compound; system; theory; Cl 3p share of the orbital emptied by vertical ionization [%]; root-mean-square radius of the orbital emptied by vertical ionization [Å]
gaseous SnCl4(NHMe2); name: tetrachloro(dimethylamine)tin; ωB97M-V//ωB97X-D3(BJ); 99; 1.9